With DFT-r2SCAN, we obtain for MoAs2S (P-1) a formation energy from the elements of -0.44 eV/atom. With DFT-r2SCAN, we obtain for Ti2GeSi (No. 11) a formation energy from the elements of -0.71 eV/atom.